{"formula": "4-layer stack of InSe in AbbA BccB CbbC BaaB stacking", "case": "sites lettered from the bottom, anions in capitals", "xc": "rev-vdW-DF2", "remark": "not checked against measurements", "a (constrained to the monolayer lattice constant aML) [Å]": 4.035, "binding energy per interface between layers [meV Å⁻²]": 15.75, "potential step (top vacuum minus bottom vacuum) [mV]": -14.0, "vertical 2D polarization (up is positive) [pC/m]": -0.124}